Computed values

| Crystal | Space group | Functional | Calculated band gap [eV] |
|---|---|---|---|
| strontium calcium fluoride Sr2CaF6 | No. 151 | DD-r2SCANH with spin-orbit coupling | 12.4 |
| YCd(CO3)2 | R-3 | DFT (r2SCAN) | 0.0 |